DFT results

* SnCrSbO$_{6}$ in P4$_{2}$nm: r2SCAN+U formation enthalpy -1.99 eV atom⁻¹
* Sr2PbCu2O5 in Cm: r²SCAN formation enthalpy -1.75 eV atom⁻¹
* PbRhMg$_{2}$ in Fm$\bar{3}$m: r²SCAN formation enthalpy -0.13 eV atom⁻¹
* La$_{2}$OS in R$\bar{3}$m: GGA-PBE formation enthalpy -2.44 eV atom⁻¹
* Nb$_{2}$Se$_{3}$S in R3m: optB86b-vdW formation enthalpy -0.94 eV atom⁻¹
* P$_{4}$S$_{3}$I$_{2}$ in P2$_{1}$/m: r2SCAN+D4 formation enthalpy -0.12 eV atom⁻¹
* Rb$_{2}$Na$_{3}$N$_{15}$ in P$\bar{1}$: r²SCAN formation enthalpy -0.13 eV atom⁻¹
* Na$_{3}$Bi$_{2}$P$_{3}$O$_{12}$ in P6$_{3}$/m: HSEsol formation enthalpy -2.13 eV atom⁻¹
* BOF in I$\bar{4}$: r2SCAN0 formation enthalpy -2.81 eV atom⁻¹; vs lab value: B3O3F3 (phase not stated): formation enthalpy -2454 kJ/mol (298.15 K, solution calorimetry)
* TlTaCl6 in F-43m, no spin: r²SCAN formation enthalpy -1.53 eV atom⁻¹
* Ni3IrTa2Te4 in P21/m: r2SCAN+rVV10 formation enthalpy -0.40 eV atom⁻¹
* V$_{2}$CaNaO$_{6}$ in C2/m: r²SCAN formation enthalpy -2.75 eV atom⁻¹
* NbS$_{2}$Cl$_{2}$ in C2/m: GGA-PBE formation enthalpy -1.07 eV atom⁻¹
* PdLi$_{3}$Si in P2$_{1}$3: r2SCAN+rVV10 formation enthalpy -0.48 eV atom⁻¹
* NbTaBaO$_{6}$ in P312: r²SCAN formation enthalpy -3.19 eV atom⁻¹
* AsMn2NaO in P4mm, No. 99: r²SCAN formation enthalpy -1.04 eV atom⁻¹
* TcMnO$_{3}$ in P$\bar{1}$: r2SCAN+U formation enthalpy -1.85 eV atom⁻¹
* SrSn4 in Cmcm: GGA-PBE formation enthalpy -0.32 eV atom⁻¹
* CuRbCl$_{3}$ in C2/c: r²SCAN formation enthalpy -1.38 eV atom⁻¹
* BeO$_{2}$H$_{2}$ in C2: r2SCAN+rVV10 formation enthalpy -1.81 eV atom⁻¹; vs lab value: BeO2H2 (P212121): formation enthalpy -904 kJ/mol (298 K)
* MnS3 in P63/mcm: GGA-PBE formation enthalpy -0.26 eV atom⁻¹
* V$_{2}$Ta$_{7}$O$_{9}$ in P4/mmm: GGA-PBE formation enthalpy -1.96 eV atom⁻¹
* LiNbF6 in P42/m: r²SCAN formation enthalpy -3.33 eV atom⁻¹
* OsReHf in Cmcm: GGA-PBE formation enthalpy -0.39 eV atom⁻¹